Computed values

Ge3C in R-3m, +2.4% biaxial strain parallel to (0001) by HISS => computed energy band gap 0.0 eV